Fe7Co4Ni3 (P4/mmm) (-2.25% uniaxial strain along [001]) was studied in r²SCAN, where its net spin moment equals 2.1 μ_B/atom. trigonal WVS3Se (P3m1, #156) was studied in PBE+D3(BJ), where its net spin moment equals 0.1 μ_B/atom. Within GGA-PBE, tetragonal La-Mn-Au-Al compound La2MnAuAl6 (P4mm, #99) is found to have a net spin moment of 0.4 μ_B/atom. tetragonal potassium copper vanadium nitride (KCuVN2) (P-4m2, #115) (-0.5% (001) biaxial strain) was studied in r²SCAN (remark: doubtful), where its net spin moment equals 0.2 μ_B/atom. trigonal Ta-Nb-Mo-Co compound Ta2NbMoCo8 (P3m1, #156) (under uniaxial strain of +0.8% in the [0001] direction) was studied in GGA-PBE, where its net spin moment equals 0.5 μ_B/atom. orthorhombic nickel tellurite (Pnma, #62) was studied in PBE+U, where its net spin moment equals 0.0 μ_B/atom. orthorhombic strontium ruthenium chromium oxide (Sr3Ru2CrO9) (Cmcm, #63) was studied in PBE+U, where its net spin moment equals 0.0 μ_B/atom. orthorhombic Na2NiSbF7 (Imma, #74) was studied in r²SCAN, where its net spin moment equals 0.0 μ_B/atom. Within GGA-PBE, rhombohedral praseodymium copper oxide (PrCuO2) (R-3m, #166) is found to have a net spin moment of 0.5 μ_B/atom. rhombohedral manganese cobalt tin oxide (MnCoSn2O6) (R3, #146) (-3% (0001) biaxial strain) was studied in GGA-PBE (remark: not the ground state), where its net spin moment equals 0.8 μ_B/atom. tetragonal Fe-Ga-Sn compound Fe6GaSn (P4/mmm, #123) (under an applied pressure of 10 GPa) was studied in GGA-PBEsol, where its net spin moment equals 1.7 μ_B/atom. hexagonal vanadium niobium telluride (VNbTe4) (P-6m2, #187) (under an applied pressure of 4 GPa) was studied in LDA, where its net spin moment equals 0.1 μ_B/atom. Within PW91, cubic cesium copper fluoride (Cs2CuF6) (Fm-3m, #225) (-3% (001) biaxial strain) is found to have a net spin moment of 0.1 μ_B/atom. Within GGA-PBEsol, rhombohedral calcium nickel oxide (CaNi4O8) (R-3m, #166) is found to have a net spin moment of 0.1 μ_B/atom. Within r²SCAN, BaScMnO4 (Pnma) is found to have a net spin moment of 0.0 μ_B/atom. Within r²SCAN, Cs3V2O2F7 (C2/c) is found to have a net spin moment of 0.1 μ_B/atom. A 2D form of TiVSe2Te2 (in-plane strain: -2%, biaxial) was studied in GGA-PBEsol, where its net spin moment equals 0.2 μ_B/atom. Within GGA-PBEsol, VPtSi (F-43m) is found to have a net spin moment of 0.3 μ_B/atom. Within r²SCAN, O3-type NaRuO2 ([0001] axis strained by -4.5%, remaining dimensions unchanged) is found to have a net spin moment of 0.2 μ_B/atom. MgCdFeF6 (C2/c) was studied in PBE+U, where its net spin moment equals 0.4 μ_B/atom. In the lab, Ni (Fm-3m) shows a saturation moment per atom of 0.606 μB (fcc, 0 K). fcc nickel was studied in LDA (VWN), where its net spin moment equals 0.6 μ_B/atom. Experiment gives unstrained Fe0.5Ni0.5 (alloy, Fm-3m) a saturation moment per atom of 1.56 μB (single crystal, 300 K, disordered, volume magnetization). tetrataenite (FeNi) (-1% (001) biaxial strain) was studied in PW91, where its net spin moment equals 1.6 μ_B/atom. monoclinic ScMn4B3O10 (Cm, #8) was studied in PBE+U, where its net spin moment equals 0.0 μ_B/atom. monoclinic vanadium niobium oxide (VNbO4) (Pc, #7) (-0.8% (001) biaxial strain) was studied in GGA-PBEsol, where its net spin moment equals 0.3 μ_B/atom.